DFT results

| formula | system | functional | remark | segregation-induced change in GB specific resistance [fΩ m²] | AR [fΩ m²] | average reflection probability R [%] | area-normalized Landauer conductance [×10¹⁵ S/m²] |
|---|---|---|---|---|---|---|---|
| Ru at the Σ9 (114)[1$\bar{1}$0] symmetric tilt boundary in body-centred cubic W | substitutional at W site, 2.35 solute atoms/nm² | LAK + Landauer transport | the same calculation in r2SCAN missed its lab check on pure metals' clean boundaries; may not be converged | 0.080 | 1.62 | 55.4 | 0.3416 |
| fcc Ir Σ7(321)[$\bar{1}$11] symmetric tilt GB with Ta solute | substitutional at Ir site, 3.62 solute atoms/nm² | PBEsol+SOC + Landauer transport | the same calculation in r2SCAN missed its lab check on pure metals' clean boundaries; may not be converged | 0.121 | 0.864 | 62.3 | 0.7209 |
| Mo-doped Σ3 (111)[1$\bar{1}$0] coherent twin grain boundary of fcc Rh | substitutional at Rh site, 5.33 solute atoms/nm² | r²SCAN + Landauer transport | this method missed its lab check on pure metals' clean boundaries; may not be converged | 0.238 | 0.311 | 40.8 | 1.311 |
| hcp Ru (11$\bar{2}$4)[1$\bar{1}$00] symmetrical tilt grain boundary containing Mg | substitutional at Ru site, 3.1 solute atoms/nm² | PBEsol + Landauer transport | the same calculation in r2SCAN missed its lab check on pure metals' clean boundaries; may not be converged | -0.029 | 0.712 | 55.5 | 0.7794 |
| substitutional Co (on Ti) at the (101) twin interface in Strukturbericht C54 TiSi$_{2}$ | solute density 1.24 per nm², axis labels chosen so that a < b < c | PBEsol + Landauer transport | the same calculation in r2SCAN missed its lab check on pure metals' clean boundaries; may not be converged | 0.662 | 1.63 | 51.2 | 0.3137 |
| P-substituted Σ5 (210)[001] STGB (Al site) of CsCl-type RuAl | boundary loaded with 2.51 solute atoms per nm² | r²SCAN + Landauer transport | this method missed its lab check on pure metals' clean boundaries; may not be converged | 0.49 | 2.29 | 75.4 | 0.3288 |
| Ti replacing Si at the Σ = 9 (221)[1$\bar{1}$0] symmetrical tilt grain boundary in C1 (fluorite) CoSi$_{2}$ | boundary loaded with 2.36 solute atoms per nm² | r²SCAN + Landauer transport | this method missed its lab check on pure metals' clean boundaries; the solute changed the boundary's structure; may not be converged | 0.62 | 2.60 | 67.8 | 0.2612 |
| W at the Σ17 (530)[001] symmetric tilt grain boundary in bcc Mo | substituting for Mo, 1.15 solute atoms per nm² | r²SCAN + Landauer transport | this method missed its lab check on pure metals' clean boundaries; the solute hardly binds there; the solute's site lies off the boundary plane; may not be converged | 0.011 | 0.872 | 51.1 | 0.5859 |